Calculations on SrLa3Cu2O8 [Amm2] with r2SCAN meta-GGA yield an electron occupation of the 2p subshell per oxygen atom of 4.9 and a mean energy of the filled oxygen 2p states measured from the Fermi level of -3.10 eV.
Calculations on LaCuMgFeO6 [Pc] with r2SCAN+U yield an electron occupation of the 5d subshell per lanthanum atom of 1.2, an occupied La 5d band centre relative to the VBM of -2.99 eV, an electron occupation of the 4f subshell per lanthanum atom of 0.2, an occupied La 4f band centre relative to the VBM of -1.95 eV, an electron occupation of the 3d subshell per copper atom of 9.1 and an occupied Cu 3d band centre relative to the VBM of -3.89 eV.
Calculations on Ba(O2)2 [C2/c] with r2SCAN meta-GGA yield an electron occupation of the 5p subshell per barium atom of 6.0, a mean energy of the filled barium 5p states measured from the Fermi level of -11.96 eV, an electron occupation of the 2p subshell per oxygen atom of 4.2 and a mean energy of the filled oxygen 2p states measured from the Fermi level of -4.68 eV.
With r2SCAN meta-GGA, we obtain for Ag5Au4Sb [P-1] an electron occupation of the 4d subshell per silver atom of 9.9, a mean energy of the filled silver 4d states measured from the Fermi level of -4.75 eV, an electron occupation of the 5d subshell per gold atom of 9.8, a mean energy of the filled gold 5d states measured from the Fermi level of -4.43 eV, an electron occupation of the 5s subshell per antimony atom of 1.9 and a mean energy of the filled antimony 5s states measured from the Fermi level of -9.51 eV.
With r2SCAN meta-GGA, we obtain for Mg3MnTa3N8 [R-3m] an electron occupation of the 3d subshell per manganese atom of 5.1, a mean energy of the filled manganese 3d states measured from the Fermi level of -4.41 eV, an electron occupation of the 5d subshell per tantalum atom of 2.8, a mean energy of the filled tantalum 5d states measured from the Fermi level of -5.43 eV, an electron occupation of the 2p subshell per nitrogen atom of 4.4 and a mean energy of the filled nitrogen 2p states measured from the Fermi level of -4.59 eV.
With r2SCAN+rVV10, we obtain for InSn3Te4 [P4/mmm] an electron occupation of the 5s subshell per indium atom of 1.5, a mean energy of the filled indium 5s states measured from the Fermi level of -4.58 eV, an electron occupation of the 5p subshell per indium atom of 1.5, an electron occupation of the 5s subshell per tin atom of 1.9, a mean energy of the filled tin 5s states measured from the Fermi level of -6.39 eV and an electron occupation of the 5p subshell per tin atom of 2.0.
With r2SCAN meta-GGA, we obtain for Ba2AgSn7 [P-4m2] an electron occupation of the 5p subshell per tin atom of 2.9 and a mean energy of the filled tin 5p states measured from the Fermi level of -3.02 eV.
Calculations on Ba5GeSb2 [Pnma] with r2SCAN+rVV10 yield an electron occupation of the 5p subshell per barium atom of 6.0, an occupied Ba 5p band centre relative to the VBM of -13.66 eV, an electron occupation of the 4s subshell per germanium atom of 1.7, an occupied Ge 4s band centre relative to the VBM of -6.75 eV, an electron occupation of the 4p subshell per germanium atom of 4.3 and an occupied Ge 4p band centre relative to the VBM of -0.52 eV.